Calculated properties

MS-PBEl gives Y$_{3}$AuAl$_{3}$Si$_{2}$ (space group P-62m) a formation energy from the elements of -0.75 eV/atom.
DFT (PBEsol) gives YGa$_{2}$AlN$_{4}$ (space group Pmm2) a formation energy from the elements of -0.93 eV/atom.
LAK predicts that SrPdP (space group P-6m2) has a formation energy from the elements of -1.03 eV/atom.
r2SCAN meta-GGA gives GaIn$_{6}$P$_{2}$As$_{5}$ (space group R3m) a formation energy from the elements of -0.39 eV/atom.
r2SCAN meta-GGA gives Eu$_{6}$STe$_{5}$ (space group C2/m) (remark: doubtful: it includes the strain energy of another functional's geometry) a formation energy from the elements of -2.02 eV/atom.
RPA@r2SCAN predicts that Sr$_{2}$InO$_{3}$H (space group I4mm) has a formation energy from the elements of -2.08 eV/atom.
r2SCAN meta-GGA gives TiV$_{2}$Sn (space group Ama2) a formation energy from the elements of -0.14 eV/atom.
SCAN+rVV10 predicts that Pd$_{5}$In (space group R32) has a formation energy from the elements of -0.31 eV/atom.